{"formula": "CuCdAlSe3", "sg": "No. 8", "xc": "PBEsol", "remark": "without LO-TO splitting", "highest phonon wavenumber at q = 0 (without LO–TO splitting) [cm-1]": 370}
{"formula": "SbGaSO6", "sg": "No. 149", "xc": "PBEsol", "remark": "without LO-TO splitting", "highest phonon wavenumber at q = 0 (without LO–TO splitting) [cm-1]": 708}
{"formula": "LaRhAu2", "sg": "No. 139", "xc": "PBEsol", "remark": "without LO-TO splitting", "highest phonon wavenumber at q = 0 (without LO–TO splitting) [cm-1]": 162}
{"formula": "BaCaMg", "sg": "No. 107", "case": "+2% equibiaxial strain in (110)", "xc": "PET-OMat-S (machine-learned potential)", "remark": "without LO-TO splitting", "highest phonon wavenumber at q = 0 (without LO–TO splitting) [cm-1]": 170}
{"formula": "AlTe", "sg": "No. 166", "case": "R-3m starting geometry", "xc": "rev-vdW-DF2", "remark": "without LO-TO splitting", "highest phonon wavenumber at q = 0 (without LO–TO splitting) [cm-1]": 430}
{"formula": "CdZn3S2Se2", "sg": "No. 6", "xc": "PET-MAD-S 1.6 (machine-learned potential)", "remark": "without LO-TO splitting", "highest phonon wavenumber at q = 0 (without LO–TO splitting) [cm-1]": 318}
{"formula": "SnHfSi2O8", "sg": "No. 65", "xc": "PBEsol", "remark": "without LO-TO splitting", "highest phonon wavenumber at q = 0 (without LO–TO splitting) [cm-1]": 847}
{"formula": "TiPd7", "sg": "I4/mmm", "xc": "EAM (force field)", "remark": "without LO-TO splitting", "highest phonon wavenumber at q = 0 (without LO–TO splitting) [cm-1]": 252}
{"formula": "MgTi2C", "sg": "R-3m", "xc": "PBEsol", "remark": "without LO-TO splitting", "highest phonon wavenumber at q = 0 (without LO–TO splitting) [cm-1]": 655}
{"formula": "MnCoNi4", "sg": "Pmm2", "xc": "MEAM (force field)", "remark": "without LO-TO splitting", "highest phonon wavenumber at q = 0 (without LO–TO splitting) [cm-1]": 310}
{"formula": "Cd2MgSeTe2", "sg": "No. 44", "xc": "PBEsol", "remark": "without LO-TO splitting", "highest phonon wavenumber at q = 0 (without LO–TO splitting) [cm-1]": 263}
{"formula": "Li2InGaSe4", "sg": "No. 82", "xc": "PBEsol", "remark": "without LO-TO splitting", "highest phonon wavenumber at q = 0 (without LO–TO splitting) [cm-1]": 357}